Simulation summary

When the first transition state in the aqueous cleavage of the Si-N bond of SiH-NH at a corner of the cage Si4(NH)6, whose other corners bear H (a cluster model of silicon nitride) by HF (3 further explicit waters, etchant at 1 mol/L, associative path; at this point: Si-F forms) is calculated with ωB97M-V/SMD//B3LYP-D4, the Si-N Wiberg bond order (bond to the leaving group) is 0.52, the intrinsic atomic orbital charge on the central Si is 1.47 e, the intrinsic atomic orbital charge on the leaving N is -0.95 e and the Si-F Wiberg bond order (forming bond) is 0.19.